Simulation summary

Ba2Sr3Ca (Amm2) by LDA → energy of mixing ΔE_mix (reference states: Ba5Ca and Sr5Ca, both in space group P-62m) 6.035 meV per atom